Calculated properties

With r2SCAN meta-GGA, we obtain for BaPdRhSb<sub>2</sub> (space group #129) a Ba 5p electron count per atom (filled states) of 6.0, an occupied Ba 5p band center relative to the Fermi level of -13.59 eV, a Rh 4d electron count per atom (filled states) of 8.6, an occupied Rh 4d band center relative to the Fermi level of -2.38 eV, a Pd 4d electron count per atom (filled states) of 9.4 and an occupied Pd 4d band center relative to the Fermi level of -3.30 eV.
With r2SCAN meta-GGA, we obtain for La<sub>2</sub>MgS<sub>5</sub>Zn (space group #36) a La 5d electron count per atom (filled states) of 1.8, a La 4f electron count per atom (filled states) of 0.2, a mean energy of the filled lanthanum 4f states measured from the valence band edge of -1.68 eV, a Zn 3d electron count per atom (filled states) of 10, a mean energy of the filled zinc 3d states measured from the valence band edge of -6.25 eV and a S 3p electron count per atom (filled states) of 5.0.
With r2SCAN meta-GGA, we obtain for LaO<sub>6</sub>TaTe (space group #2) a Te 5s electron count per atom (filled states) of 1.4, a mean energy of the filled tellurium 5s states measured from the valence band edge of -8.04 eV, a Te 5p electron count per atom (filled states) of 1.8, a mean energy of the filled tellurium 5p states measured from the valence band edge of -4.42 eV, an O 2p electron count per atom (filled states) of 4.9 and a mean energy of the filled oxygen 2p states measured from the valence band edge of -2.44 eV.
Calculations on BiCaO<sub>3</sub> (space group #148) with r2SCAN meta-GGA yield a Bi 6s electron count per atom (filled states) of 1.5, an occupied Bi 6s band center relative to the Fermi level of -9.20 eV, a Bi 6p electron count per atom (filled states) of 1.2, an occupied Bi 6p band center relative to the Fermi level of -4.85 eV, an O 2p electron count per atom (filled states) of 5.1 and an occupied O 2p band center relative to the Fermi level of -3.21 eV.
With r²SCAN+U, we obtain for Cs3Np2Cl9 (space group R-3c) a Cs 5p electron count per atom (filled states) of 6.0, a mean energy of the filled cesium 5p states measured from the valence band edge of -7.95 eV, a Np 6d electron count per atom (filled states) of 1.7, a Np 5f electron count per atom (filled states) of 4.2, a mean energy of the filled neptunium 5f states measured from the valence band edge of -0.18 eV and a Cl 3p electron count per atom (filled states) of 5.5.
Calculations on ordered Cs<sub>0.5</sub>Rb<sub>1.5</sub>AgSb (space group #6) with r²SCAN+rVV10 yield a Cs 5p electron count per atom (filled states) of 6.0, a mean energy of the filled cesium 5p states measured from the valence band edge of -9.41 eV, a Rb 4p electron count per atom (filled states) of 6.0, a mean energy of the filled rubidium 4p states measured from the valence band edge of -11.99 eV, an Ag 4d electron count per atom (filled states) of 9.9 and a mean energy of the filled silver 4d states measured from the valence band edge of -3.85 eV.
Calculations on CeCuFrS<sub>3</sub> (space group #63) with r²SCAN+rVV10 yield a Ce 5d electron count per atom (filled states) of 2.2, a Ce 4f electron count per atom (filled states) of 1.0, a mean energy of the filled cerium 4f states measured from the valence band edge of -0.97 eV, a Cu 3d electron count per atom (filled states) of 9.7, a mean energy of the filled copper 3d states measured from the valence band edge of -1.80 eV and a S 3p electron count per atom (filled states) of 4.7.
Calculations on As<sub>4</sub>Ba<sub>2</sub>Pd<sub>3</sub>Pt (space group #115) with r2SCAN meta-GGA yield a Ba 5p electron count per atom (filled states) of 6.0, an occupied Ba 5p band center relative to the Fermi level of -13.22 eV, a Pd 4d electron count per atom (filled states) of 9.3, an occupied Pd 4d band center relative to the Fermi level of -3.25 eV, a Pt 5d electron count per atom (filled states) of 9.1 and an occupied Pt 5d band center relative to the Fermi level of -3.27 eV.